First-principles data

Within DFT-r2SCAN, Cu3Ni2Fe3 in P2/m is found to have an energy of formation of 0.00 eV per atom.
AgMoBaP3 in P21/m was studied in DFT-r2SCAN, where its energy of formation equals -0.40 eV per atom.
Within DFT-r2SCAN, Cu3SrO3 in Amm2 (remark: the magnetic order is undecided) is found to have a net moment of 0.14 μB per atom.
Within DFT-r2SCAN, RuTi2O in Cmcm is found to have an energy of formation of -1.75 eV per atom.
Within r2SCAN+U, Li6MgNiCr6O14 in R-3 is found to have a volume of 8.8 Å³ per atom.
FeRh3O6 in R3 was studied in DFT-r2SCAN, where its energy of formation equals -1.07 eV per atom.
La2Ca3N4 in Cmc21 was studied in DFT-r2SCAN, where its density equals 4.71 g/cm³, its energy above competing phases equals 40 meV/atom and its cohesive energy equals 4.87 eV/atom.
Within r2SCAN+U, Cu3Nd2O6 in C2/m is found to have a gain of a spin spiral over the lowest collinear order of 2.0 meV per magnetic atom, a twist of the spin spiral of 225 ° per nm and a period of the spin spiral of 16 Å.
Within DFT-r2SCAN, a (110) slab of Sn13Co4Na3 in Pm-3n (no spin) is found to have a surface energy of 0.65 J/m².
B20-type MnGe was studied in DFT-PBEsol, where its net moment equals 0.93 μB per atom. In experiments on MnGe (P213), the saturation moment per atom is 0.95 μB (B20, in a saturating field, 5 K, approximate; field-induced technical saturation above about 13 T, helimagnet, magnetization curves).
The (331) surface of La2Zr2O7 in Fd-3m was studied in DFT-r2SCAN, where its surface energy equals 1.24 J/m².
Within a test of r2SCAN+U's magnetic order (no splitting calculated), SnMnO4 in P21/c is found to have a mean altermagnetic splitting in HSE06 of 0.000 eV.